Q: What does vdW-DF-cx give for Cd2GeSiN4 in I-42m (+3% biaxial strain in the (001) plane)?
A: The theoretical lowest direct bandgap is 0.512 eV.

Q: What does HSE06+D3(BJ) give for C12H12S4 in P21/c (remark: doubtful: the cell isn't fully relaxed)?
A: The theoretical lowest direct bandgap is 2.448 eV and the mh* (harmonic average over directions) is 0.887 m0.

Q: What does LDA give for K4 O4 Th1 in C2/m?
A: The theoretical lowest direct bandgap is 1.448 eV.

Q: What does HSE06 give for Hf2 O8 Ti1 Zr1 in C2/m?
A: The theoretical lowest direct bandgap is 4.183 eV and the mh* (harmonic average over directions) is 2.059 m0.